Simulation summary

compound  case  theory  remark  ¹⁷O quadrupole coupling constant (C_Q) [MHz]
low-density a-InGaZnO4 model with ρ = 4.75 g·cm⁻³  O atom (bonded to 1 In, 1 Ga and 1 Zn; to 2 In, 1 Ga and 1 Zn without the defect; 1.90 Å from the defect) at an O vacancy (charge 0; the missing O was bonded to 1 In, 1 Ga and 2 Zn; nearest metals Zn at 2.1 Å, Ga at 2.2 Å, In at 2.3 Å, Zn at 2.4 Å and Zn at 3.0 Å)  LAK on r2SCAN geometries  such values missed their lab check; a learned potential made the glass  4.75